With HISS, we obtain for tetragonal Co4NiPtGa6 in I4/mmm, tetragonal (at 10 GPa) an average volume per atom of 11.4 Å³/atom. Calculations on cubic MgTiRhTl in F-43m, cubic with DFT-PBEsol yield a C44 of 46.40 GPa and a Poisson's ratio (Voigt–Reuss–Hill average) of 0.428.